{"compound": "Ga₃InAs₂Sb₂", "space_group": "R3m", "system": "fixed InAl₃As₂Sb₂ cell", "method": "r2SCAN", "lowest q = 0 optical phonon frequency ν_opt (minus sign if imaginary) [cm⁻¹]": 38.57}
{"compound": "CaScSe2", "space_group": "P4/mmm", "method": "r2SCAN", "remark": "without LO-TO splitting", "highest optical phonon frequency at Γ [cm⁻¹]": 261}
{"compound": "titanium gallium carbide (Ti₃GaC)", "space_group": "Pm-3m", "method": "PET-OMat-S (machine-learned potential)", "remark": "without LO-TO splitting", "highest optical phonon frequency at Γ [cm⁻¹]": 702}
{"compound": "intermetallic Fe₂Co", "space_group": "I4/mmm", "system": "under 8 GPa pressure", "method": "OFR2", "magnetic moment [μB/atom]": 2.33}
{"compound": "SrPb2O2I2", "space_group": "C2/m", "system": "+1% biaxial strain in the (001) plane", "method": "r2SCAN+rVV10", "lowest q = 0 optical phonon frequency ν_opt (minus sign if imaginary) [cm⁻¹]": 39.13}
{"compound": "intermetallic YRuIrGa₂", "space_group": "I-4m2", "method": "BLYP", "computed band-gap energy [eV]": 0.00}
{"compound": "Zn₈S₃SeTe₄", "space_group": "P3m1", "method": "PBEsol", "atomic volume [Å³ per atom]": 23.9}
{"compound": "intermetallic ZrAgInSn", "space_group": "Pmmm", "method": "PBEsol", "formation energy per atom [eV atom⁻¹]": -0.33}
{"compound": "lutetium indium gallium nitride (Lu₃InGaN₅)", "space_group": "Imm2", "method": "PBEsol", "computed band-gap energy [eV]": 1.19}
{"compound": "intermetallic NbMoPd", "space_group": "P4/nmm", "system": "(001) biaxial strain, ε = +2%", "method": "HSE06", "remark": "without LO-TO splitting", "highest optical phonon frequency at Γ [cm⁻¹]": 274}
{"compound": "CuAu-ordered InCuTe₂", "space_group": "P-4m2", "measured": "InCuTe2 (I-42d): formation enthalpy = -107.1 kJ/mol", "method": "r2SCAN+D3(BJ)-ATM", "formation energy per atom [eV atom⁻¹]": -0.34}
{"compound": "barium strontium lead telluride (BaSrPb₄Te₆)", "space_group": "C2/m", "method": "PET-OMat-S (machine-learned potential)", "formation energy per atom [eV atom⁻¹]": -0.85}
{"compound": "intermetallic Nb₃Zn", "space_group": "Pm-3m", "method": "LDA", "atomic volume [Å³ per atom]": 16.1}
{"compound": "lanthanum phosphide (La₂P)", "space_group": "I4₁/amd", "method": "PBEsol", "ρλ perpendicular to the c-axis [10⁻¹⁶ Ω m²]": 14.32, "product of resistivity and electron mean free path along the c direction [10⁻¹⁶ Ω m²]": 18.96, "Poisson's ratio from the Hill-averaged bulk and shear moduli": 0.269, "vL (polycrystal) [km/s]": 3.765, "transverse wave speed cT in a polycrystalline solid [km/s]": 2.118, "Debye temperature ΘD from the average sound velocity [K]": 220.3}
{"compound": "ordered GaP₀.₈Sb₀.₂", "space_group": "R3m", "system": "under 1.5 GPa pressure", "method": "evGW0@r2SCAN", "remark": "doubtful", "computed band-gap energy [eV]": 0.98}
{"compound": "intermetallic Zr₈AgAuIn₂", "space_group": "C2/m", "method": "PBEsol", "lowest q = 0 optical phonon frequency ν_opt (minus sign if imaginary) [cm⁻¹]": 72.83}
{"compound": "ScAlRu2", "space_group": "Fm-3m", "method": "r2SCAN", "formation energy per atom [eV atom⁻¹]": -0.61}
{"compound": "Cs₂SeF₂Br₃Cl", "space_group": "Fmm2", "method": "r2SCAN", "me* [m_e]": 0.73}
{"compound": "intermetallic Nb₃MoRu₂", "space_group": "Cmmm", "system": "(001) biaxial strain, ε = +0.75%", "method": "r2SCAN", "near-Fermi-level density of states (DOS, window half-width ≈ 0.2 eV) [states/eV per atom]": 0.682, "strain energy [meV/atom]": 2.282, "mean biaxial stress (tension positive) [GPa]": 3.024}
{"compound": "intermetallic Mg₃ZrAu₄", "space_group": "Im-3m", "method": "PBEsol", "remark": "without LO-TO splitting", "highest optical phonon frequency at Γ [cm⁻¹]": 249}
{"compound": "intermetallic FeCo₄Mn", "space_group": "P3m1", "method": "PBEsol", "remark": "without LO-TO splitting", "highest optical phonon frequency at Γ [cm⁻¹]": 315}
{"compound": "In5P2As2Sb", "space_group": "R3m", "method": "PBEsol", "lowest q = 0 optical phonon frequency ν_opt (minus sign if imaginary) [cm⁻¹]": 27.37, "orientation-averaged phonon thermal conductivity at 300 K [W m-1 K-1]": 10.23, "κL (⊥ c, 300 K) [W m-1 K-1]": 11.55, "Tr(κL)/3 at 300 K with zero isotopic mass variance [W m-1 K-1]": 10.26}
{"compound": "Zr4NiSn", "space_group": "I422", "method": "r2SCAN", "ρ_calc [g/cc]": 7.236, "avg. NN distance rNN [Å]": 2.820, "lattice parameter along the a axis [Å]": 6.907, "c-axis length [Å]": 5.218, "⟨d⟩ from the Sn site to its 10 NNs [Å]": 2.862}
{"compound": "Na₂LiSbSeS₃", "space_group": "Cm", "method": "r2SCAN", "ρ_calc [g/cc]": 3.053, "avg. NN distance rNN [Å]": 2.525, "lattice parameter along the a axis [Å]": 6.902, "b-axis length [Å]": 10.47, "c-axis length [Å]": 6.264, "angle β between the conventional lattice vectors a and c [degrees]": 122.8}